DFT-r2SCAN run on rutile VO2 (P42/mnm), at 10 GPa finished: density of states within about 0.2 eV of the Fermi level = 0.421 states/eV per atom, spin polarisation near the Fermi level = 100 %, largest spin moment on one atom = 0.936 μB
DFT-r2SCAN run on hexagonal perovskite Ba5Ta4O15, +2% (0001) biaxial strain finished: lattice constant a = 5.916 Å, lattice constant c = 11.68 Å, density = 7.740 g/cm³, mean distance to the nearest neighbour = 2.104 Å, shortest distance from Ba to its first shell of neighbours = 2.696 Å, longest distance from Ba to its first shell of neighbours = 3.007 Å [experiment: unstrained Ba5Ta4O15 (Ba5Ta4O15 type, P-3m1): a = 5.79, c = 11.75 Å]
DFT-r2SCAN run on MgRuPb2O6 (No. 12) (remark: doubtful) finished: bulk modulus = 141 GPa
DFT-HSE06 run on Hf2RhAu3 (No. 99) finished: volume = 17.8 Å³ per atom
DFT-r2SCAN run on La2PtSe (No. 166) finished: density of states within about 0.2 eV of the Fermi level = 0.601 states/eV per atom, mean Fermi velocity = 2.814 10⁵ m/s
DFT-r2SCAN run on rock-salt ZrN (Fm-3m), +1.5% biaxial strain in the (111) plane finished: resistivity at 300 K = 15.9 μΩ cm [experiment: unstrained ZrN (fcc, Fm-3m): resistivity = 21 μΩ cm]
DFT-r2SCAN run on ScHfW4 (No. 216) finished: density of states within about 0.2 eV of the Fermi level = 0.649 states/eV per atom, Drude plasma energy (mean over directions) = 4.030 eV, resistivity times mean free path, ρλ (mean over directions) = 15.61 10⁻¹⁶ Ω m²
HSEsol run on CaCu2Se2 (No. 164) finished: volume = 19.2 Å³ per atom
DFT-HSE06 run on ordered ZrSi0.5Ge0.5O4 (No. 119) finished: calculated band gap = 6.47 eV
PET-MAD-S 1.6 (machine-learned potential) run on KSbSe2 (C2/c) (remark: without LO-TO splitting) finished: highest zone-center phonon frequency = 218 cm⁻¹
DFT-HSE06 run on Ni4Zn3Al (I4/mmm) finished: density of states within about 0.2 eV of the Fermi level = 0.272 states/eV per atom, shear modulus (Hill average) = 72.18 GPa, Young's modulus (Hill average) = 187.7 GPa, elastic constant C11 = 245.9 GPa, elastic constant C12 = 84.67 GPa, elastic constant C13 = 140.6 GPa
r2SCANh run on ordered CuIn0.5Ga0.5Se2 (No. 121) finished: calculated smallest direct gap = 0.714 eV
vdW-DF3-opt1 run on Mg3ZnS2SeTe (Pm) finished: volume = 24.9 Å³ per atom
DFT-PBEsol run on Mg6NiPtPd4 (No. 139), under uniaxial strain of +1.6% in the [001] direction finished: density of states within about 0.4 eV of the Fermi level = 0.291 states/eV per atom, energy relative to the unstrained cell = 0.833 meV/atom, uniaxial stress, positive in tension = 1.085 GPa
LAK run on CuAl3 (P2/c) finished: density of states within about 0.2 eV of the Fermi level = 0.328 states/eV per atom
DFT-r2SCAN run on CsSrCO3F (No. 187), +0.75% (11-20) biaxial strain finished: energy relative to the unstrained cell = 0.551 meV/atom, mean in-plane stress, positive in tension = 0.659 GPa
RS-DDH+SOC run on ordered ZnS0.4Se0.2Te0.4 (No. 160) finished: calculated band gap = 1.03 eV
MACE-MPA-0 (machine-learned potential) run on Fe5Ir (C2/m) finished: shear modulus (Hill average) = 88.12 GPa, Young's modulus (Hill average) = 230.3 GPa, Poisson's ratio (Hill average) = 0.307, longitudinal speed of sound in a polycrystal = 5.506 km/s, transverse speed of sound in a polycrystal = 2.908 km/s, elastic Debye temperature = 416.8 K
PBEsol+D3 run on RbNaMgSe2 (I-4m2), on the lattice of RbNaCdSe2 finished: calculated band gap = 1.93 eV
DFT (LDA) run on Sc2ZnAl3 (No. 166) finished: volume = 16.6 Å³ per atom
DFT-PBEsol run on ZnAlSbTe (No. 160) finished: elastic constant C13 = 28.92 GPa, elastic constant C33 = 99.05 GPa, elastic constant C44 = 23.60 GPa, Poisson's ratio (Hill average) = 0.282, longitudinal speed of sound in a polycrystal = 4.196 km/s, transverse speed of sound in a polycrystal = 2.313 km/s
DFT-PBEsol run on In4AlN2As3 (No. 160) finished: formation energy = -0.04 eV per atom
optPBE-vdW run on RuPt2Ag (No. 123) finished: density of states within about 0.2 eV of the Fermi level = 1.123 states/eV per atom, mean Fermi velocity = 3.347 10⁵ m/s
B3LYP run on Sc3AlN4 (C2/m) finished: calculated smallest direct gap = 2.872 eV